Calculated properties

At the r2SCAN meta-GGA level, O-doped Σ9 (221)[1-10] symmetric tilt grain boundary in bcc Mo (one impurity atom per 0.89 nm²) (remark: this method missed its lab check) shows an E_seg at the most stable segregation site, relative to an interstitial site in bulk Mo (negative if bound) of -2.85 eV.